CuAl2-type Zr2Ni, point defect Au_Ni, 1 in 8 / PET-OMat-S (machine-learned potential) / energy of substitution: -0.13 eV
orthorhombic Ge2PBr (Pmn21, No. 31), two-dimensional (2D) nanosheet, 1 layer / r²SCAN / computed Eg^dir: 1.436 eV